An O atom (bonded to 1 In and 2 Ga; 2.57 Å from the defect) at an O vacancy holding one H (charge +1; as H on metal; the missing O was bonded to 2 In and 1 Ga; nearest metals Ga at 1.9 Å, In at 2.3 Å, In at 2.6 Å, Zn at 2.8 Å and In at 3.1 Å) in InGaZnO₄ (amorphous, quench rate = 270 K/ps) was studied in LAK on r2SCAN geometries (remark: such values missed their lab check; a learned potential made the glass), where its quadrupole coupling C_Q of ¹⁷O equals 5.02 MHz.

Within HSE06 on r2SCAN geometries, an O atom (bonded to 3 In and 1 Zn; 3.89 Å from the defect) at interstitial H (charge -1; as a hydroxyl; nearest metals In at 2.3 Å, In at 2.4 Å, In at 2.4 Å, In at 2.8 Å and In at 2.9 Å) in non-crystalline In–Ga–Zn oxide with [In]:[Ga]:[Zn] = 3:1:2 (remark: such values missed their lab check; a learned potential made the glass; it may ionize in a larger cell; metals trap two of the electrons, and in HSE06 such forms are almost never as stable as charge +1) is found to have a quadrupole coupling C_Q of ¹⁷O of -2.21 MHz.

An O atom (bonded to 1 In and 3 Zn; 2.91 Å from the defect) at an O vacancy holding two H (charge 0; as two H on metals; the missing O was bonded to 2 In and 2 Zn; nearest metals Zn at 1.9 Å, Zn at 2.3 Å, In at 2.4 Å, In at 2.6 Å and Zn at 2.7 Å) in amorphous ternary oxide containing indium and zinc in a mole ratio of 1 to 3 was studied in r2SCAN meta-GGA (remark: such values missed their lab check; a learned potential made the glass; includes a lasting rearrangement of the glass; the sign means little, as η is near 1), where its quadrupole coupling C_Q of ¹⁷O equals 2.02 MHz and its field-gradient asymmetry η equals 0.90.

Within r2SCAN meta-GGA, an O atom (bonded to 1 In, 1 Ga and 2 Zn; 2.37 Å from the defect) at an O vacancy holding two H (charge +2; as one H on metal and a hydroxyl; the missing O was bonded to 1 In, 1 Ga and 2 Zn; nearest metals Ga at 1.7 Å, Zn at 2.1 Å, Zn at 2.3 Å, In at 2.8 Å and Ga at 3.5 Å) in amorphous In-Ga-Zn oxide (In:Ga:Zn = 1:3:2) (remark: such values missed their lab check; a learned potential made the glass) is found to have a quadrupole coupling C_Q of ¹⁷O of -1.68 MHz and a field-gradient asymmetry η of 0.76.

An O atom (bonded to 3 In; to 4 In without the defect; 3.08 Å from the defect) at an O vacancy (charge 0; the missing O was bonded to 4 In; nearest metals In at 1.9 Å, In at 2.1 Å, In at 2.3 Å, In at 3.0 Å and Ga at 3.2 Å) in amorphous ternary oxide containing indium and gallium in a mole ratio of 3 to 1 was studied in r2SCAN meta-GGA (remark: such values missed their lab check; a learned potential made the glass; it may ionize in a larger cell), where its quadrupole coupling C_Q of ¹⁷O equals 3.68 MHz and its field-gradient asymmetry η equals 0.48.

An O atom (bonded to 4 In; 3.61 Å from the defect) at an O vacancy (charge 0; the missing O was bonded to 3 In; nearest metals In at 1.8 Å, In at 1.8 Å, In at 3.0 Å, In at 3.2 Å and In at 3.5 Å) in non-crystalline In–Ga–Zn oxide with [In]:[Ga]:[Zn] = 10:1:1 was studied in r2SCAN meta-GGA (remark: such values missed their lab check; a learned potential made the glass), where its quadrupole coupling C_Q of ¹⁷O equals 3.16 MHz and its field-gradient asymmetry η equals 0.68.

An O atom (bonded to 2 In and 2 Zn; 2.65 Å from the defect) at an O vacancy holding two H (charge +2; as one H on metal and a hydroxyl; the missing O was bonded to 3 In and 1 Zn; nearest metals Zn at 1.9 Å, In at 2.1 Å, In at 2.2 Å, In at 2.4 Å and In at 3.6 Å) in non-crystalline In–Ga–Zn oxide with [In]:[Ga]:[Zn] = 4:1:1 was studied in HSE06 on r2SCAN geometries (remark: such values missed their lab check; a learned potential made the glass), where its quadrupole coupling C_Q of ¹⁷O equals 2.57 MHz.

An O atom (bonded to 1 In and 3 Zn at 1.93 to 2.16 Å) in amorphous ternary oxide containing indium and zinc in a mole ratio of 1 to 2 (defect-free, quenched sample 1) was studied in LAK on r2SCAN geometries (remark: such values missed their lab check; a learned potential made the glass), where its quadrupole coupling C_Q of ¹⁷O equals -2.15 MHz.

An O atom (bonded to 3 Ga; 3.27 Å from the defect) at an O vacancy holding two H (charge 0; as two H on metals; the missing O was bonded to 4 Ga; nearest metals Ga at 1.8 Å, Ga at 2.1 Å, Ga at 2.2 Å, Ga at 2.3 Å and Ga at 3.2 Å) in am-Ga₂O₃ was studied in r2SCAN meta-GGA (remark: such values missed their lab check; a learned potential made the glass), where its quadrupole coupling C_Q of ¹⁷O equals 5.53 MHz and its field-gradient asymmetry η equals 0.54.